According to r2SCAN, a Ga atom (bonded to 4 O; 3.17 Å from the defect) at an O vacancy holding two H (charge +2; as one H on metal and a hydroxyl; the missing O was bonded to 2 In, 1 Ga and 1 Zn; nearest metals Zn at 2.0 Å, Ga at 2.1 Å, In at 2.5 Å, In at 2.9 Å and Ga at 3.2 Å) in a-In–Ga–Zn–O with cation ratio In:Ga:Zn = 1:2:1 (remark: such values missed their lab check; a learned potential made the glass) has a ⁷¹Ga quadrupolar coupling constant C_Q of -21.3 MHz and a ηQ of 0.77.
At the HSE06 on r²SCAN geometries level, a Ga atom (with a share of the trapped electrons; neighbours O at 1.97, 1.99, 1.99, 2.11 and 2.24 Å; nearest metal Ga at 2.67 Å; 1.61 Å from the defect) at an O vacancy (charge 0; the missing O was bonded to 3 Ga; nearest metals Ga at 1.5 Å, Ga at 1.6 Å, Ga at 2.2 Å, Ga at 3.4 Å and Ga at 3.5 Å) in amorphous Ga2O3 (remark: such values missed their lab check; a learned potential made the glass; the sign means little, as η is near 1) shows a ⁷¹Ga quadrupolar coupling constant C_Q of -11.9 MHz and a ηQ of 0.90.